First-principles data

r²SCAN+rVV10//rev-vdW-DF2 gives the surface reaction AlH₃I* + Cu* → AlH₂I* + CuH* on the Al-terminated (001) surface of θ-CuAl₂ (remark: this method puts whole depositions too far uphill; the surface itself rearranges) a reaction energy (each species adsorbed separately) of 0.32 eV.

optB88-vdW//rev-vdW-DF2 predicts that the reaction Mo(NH3)(CO)2* → Mo(NH3)(CO)* + CO* on Mo/N-terminated β-Mo2N(001) (remark: this method puts whole depositions too far uphill; the surface itself rearranges) has a reaction energy (each species adsorbed separately) of 0.78 eV.

RPBE//rev-vdW-DF2 predicts that the reaction CH3C(CH)CHC(C)CH2* → CH3C(C)CHC(C)CH2* + H* on Ru(10-15) (remark: not checked against measurements) has a reaction energy (each species adsorbed separately) of -0.65 eV.

rev-vdW-DF2 predicts that *SiH₃ → *SiH₂ + *H over Mo(111) (remark: not checked against measurements) has a reaction energy (each species adsorbed separately) of -0.22 eV.